DFT results

We ran r2SCAN, from the optical spectrum on Dy2Sc3S6 in #163 and found that its Drude plasma energy ħω_p is 2.35 eV.
When SrPtAs in #109 is calculated with r2SCAN, from the optical spectrum, the Drude plasma energy ħω_p is 3.63 eV.
We ran PBE, from the optical spectrum on CsCu3S3 in #189 (wavelength: 633, thickness: 10) and found that its Drude plasma energy ħω_p is 3.31 eV.
We ran r2SCAN, from the optical spectrum on YBrF in P4/nmm and found that its Drude plasma energy ħω_p is 3.12 eV.
When SrPtCd in #62 is calculated with r2SCAN, from the optical spectrum, the Drude plasma energy ħω_p is 4.01 eV.
We ran r2SCAN, from the optical spectrum on ordered Mg0.75Zn0.25 in #194 and found that its Drude plasma energy ħω_p is 6.48 eV.
When NaAlSi in #129 is calculated with r2SCAN+rVV10, from the optical spectrum, the Drude plasma energy ħω_p is 1.64 eV.
When MgPd4In2Si in #123 is calculated with r2SCAN, from the optical spectrum, the Drude plasma energy ħω_p is 7.09 eV.
We ran PBEsol, from the optical spectrum on HfWB2 in Amm2 (wavelength: 633, thickness: 10) and found that its Drude plasma energy ħω_p is 3.47 eV.
We ran r2SCAN, from the optical spectrum on Li2CuSi in #216 and found that its Drude plasma energy ħω_p is 7.04 eV.
We ran r2SCAN, from the optical spectrum on SrIn2Sn in #123 and found that its Drude plasma energy ħω_p is 7.11 eV.
When PbSc2Zr2O6 in I4/mmm is calculated with r2SCAN, from the optical spectrum, the Drude plasma energy ħω_p is 4.01 eV.
We ran PBEsol, from the optical spectrum on TiNbMo4 in #123 (wavelength: 633, thickness: 10) and found that its Drude plasma energy ħω_p is 6.74 eV.
We ran PBEsol, from the optical spectrum on Nb2ReAl in #225 (wavelength: 633, thickness: 10) and found that its Drude plasma energy ħω_p is 4.65 eV.
We ran r2SCAN, from the optical spectrum on AuO2 in P42/mnm and found that its Drude plasma energy ħω_p is 5.04 eV.
We ran r2SCAN+rVV10, from the optical spectrum on YTe2S in #63 and found that its Drude plasma energy ħω_p is 6.82 eV.
When MgPt4Al4 in P4/m (wavelength: 633, thickness: 10) is calculated with PBE, from the optical spectrum, the Drude plasma energy ħω_p is 5.24 eV.
We ran r2SCAN, from the optical spectrum on MgRh6P4 in P-6m2 and found that its Drude plasma energy ħω_p is 2.69 eV.
We ran r2SCAN, from the optical spectrum on TiIr3B in #221 and found that its Drude plasma energy ħω_p is 2.99 eV.
When ZrNiAl in #189 is calculated with r2SCAN, from the optical spectrum, the Drude plasma energy ħω_p is 2.85 eV.
We ran r2SCAN, from the optical spectrum on FrHg2 in #74 and found that its Drude plasma energy ħω_p is 2.96 eV.
We ran r2SCAN+rVV10, from the optical spectrum on NbW3Te6Se2 in #25 and found that its Drude plasma energy ħω_p is 1.44 eV.
We ran r2SCAN, from the optical spectrum on BiTh2SbN2 in Pccm (wavelength: 1064, thickness: 10) and found that its Drude plasma energy ħω_p is 5.71 eV.
When MoO2 in #60 is calculated with r2SCAN, from the optical spectrum, the Drude plasma energy ħω_p is 1.80 eV.
When L12 YAl3 (wavelength: 633, thickness: 10) is calculated with PBE, from the optical spectrum, the Drude plasma energy ħω_p is 5.76 eV.
We ran PBEsol, from the optical spectrum on SrCd4 in #139 (wavelength: 300, thickness: 10) and found that its Drude plasma energy ħω_p is 6.35 eV.
When Sc2Cd6SnC in #166 (wavelength: 600, thickness: 10) is calculated with PBEsol, from the optical spectrum, the Drude plasma energy ħω_p is 4.58 eV.
We ran r2SCAN+rVV10, from the optical spectrum on Be2ZrN2 in #164 and found that its Drude plasma energy ħω_p is 4.26 eV.
When BaInSn2 in #123 is calculated with r2SCAN, from the optical spectrum, the Drude plasma energy ħω_p is 6.41 eV.
We ran PBEsol, from the optical spectrum on Ca2Cd5Si in #123 (wavelength: 532, thickness: 10) and found that its Drude plasma energy ħω_p is 6.03 eV.
When LiAuSb in F-43m is calculated with r2SCAN, from the optical spectrum, the Drude plasma energy ħω_p is 6.33 eV.
We ran r2SCAN, from the optical spectrum on HgCd2 in I4/mmm and found that its Drude plasma energy ħω_p is 8.01 eV.